First-principles data

With r2SCAN, we obtain for Pu(BF4)3 [P63/m] an energy of formation of -3.34 eV/atom. Calculations on orthorhombic calcium yttrium antimonide (CaY4Sb5) [Immm] with r²SCAN+rVV10 yield an energy of formation of -1.31 eV/atom. Calculations on cubic V-Cr-Zn compound VCrZn4 [F-43m] with r2SCAN yield an energy of formation of -0.10 eV/atom. With r2SCAN, we obtain for triclinic potassium beryllium tin fluoride (K2BeSnF6) [P1] an energy of formation of -3.00 eV/atom. With r2SCAN, we obtain for tetragonal Cm4SiS3 [I4/mmm] an energy of formation of -1.83 eV/atom. Calculations on CrB-type VB [Cmcm] with r2SCAN yield an energy of formation of -0.92 eV/atom. Experimentally, VB (Cmcm) has a formation enthalpy of -138.49 kJ/mol (298 K). With r²SCAN+rVV10, we obtain for cubic Sr-Au-Bi compound SrAu2Bi [Fm-3m] an energy of formation of -0.50 eV/atom. Calculations on YRu2Zn2B [P4/mmm] with r2SCAN yield an energy of formation of -0.42 eV/atom. With r2SCAN, we obtain for rhombohedral Sn5O25P6 [R-3] an energy of formation of -2.12 eV/atom. With r2SCAN, we obtain for Li7H5O [Cmcm] an energy of formation of -0.77 eV/atom. Calculations on ZrW2Mn9 [R-3m] with r2SCAN yield an energy of formation of 0.12 eV/atom. Calculations on tetragonal lanthanum copper aluminum silicide (LaCu2Al4Si) [P4/nmm] with r2SCAN yield an energy of formation of -0.47 eV/atom. With r2SCAN, we obtain for orthorhombic strontium platinum gold germanide (Sr3Pt2Au2Ge4) [Immm] an energy of formation of -0.79 eV/atom. With r2SCAN, we obtain for Ca3Y [P4/nmm] an energy of formation of 0.04 eV/atom. With r2SCAN, we obtain for tetragonal strontium calcium palladium germanide (Sr2CaPd4Ge3) [P-4m2] an energy of formation of -0.73 eV/atom. With r²SCAN+rVV10, we obtain for Na2CeAcTe4 [P2/m] an energy of formation of -1.61 eV/atom. With r²SCAN+U+rVV10, we obtain for triclinic potassium copper palladium bromide (KCu2PdBr8) [P-1] an energy of formation of -0.59 eV/atom. Calculations on BaAgAu3 [Cmcm] with r2SCAN yield an energy of formation of -0.48 eV/atom. With r²SCAN+rVV10, we obtain for monoclinic C4H6ClCuN10 [P2/c] an energy of formation of 0.13 eV/atom. With r2SCAN, we obtain for AgCrSe2 [P63/mmc] an energy of formation of -0.57 eV/atom. With r²SCAN+U, we obtain for trigonal lead manganese oxide (PbMn2O6) [P-31m] an energy of formation of -1.61 eV/atom. With r2SCAN, we obtain for triclinic KO8 [P1] an energy of formation of -0.32 eV/atom. With r2SCAN, we obtain for orthorhombic lithium aluminum hydride (Li2AlH5) [Cmcm] an energy of formation of -0.28 eV/atom. Calculations on orthorhombic Li-Co-Al compound LiCo5Al6 [Cmmm] with r2SCAN yield an energy of formation of -0.45 eV/atom.